Simulation summary

Compound  Case  Functional  Remark  Result
interstitial hydrogen in low-density amorphous InGaZnO4 (5.24 g/cm³)  N = 168 atoms, sample 7  HSE06 (relaxed in HSE06) + transition-state theory with r²SCAN prefactors  a learned potential made the glass; the activation energy is too high, to judge by measurements  Ea of defect diffusion in charge state +1, 100–400 °C 1.12 eV; log10 of the diffusion pre-exponential factor D0 in cm²/s, charge state +1, 100 to 400 °C -2.0
missing oxygen atom in amorphous Ga-Zn oxide with an Ga-to-Zn atomic ratio of 5:1  N = 174 atoms, sample 4  HSE06 (relaxed in HSE06) + transition-state theory with r²SCAN prefactors  a learned potential made the glass; not checked against measurements  Ea of defect diffusion in charge state +2, 100–400 °C 1.43 eV; log10 of the diffusion pre-exponential factor D0 in cm²/s, charge state +2, 100 to 400 °C -1.5
interstitial H in amorphous In-Ga-Zn oxide (In:Ga:Zn = 1:2:1)  171-atom sample no. 8  HISS + transition-state theory with r²SCAN prefactors  a learned potential made the glass; the activation energy is too high, to judge by measurements; the highest saddle's energy is only estimated  Ea of defect diffusion in charge state +1, 100–400 °C 1.73 eV; log10 of the diffusion pre-exponential factor D0 in cm²/s, charge state +1, 100 to 400 °C -0.8